DFT results

| crystal | space group | functional | r2SCAN gap with the coupling [eV] |
|---|---|---|---|
| FrRbAs3 | Fmmm | r2SCAN + SOC | 0.59 |
| C$_{3}$H$_{5}$N$_{3}$S | P2$_{1}$/c, No. 14 | r2SCAN + SOC | 3.58 |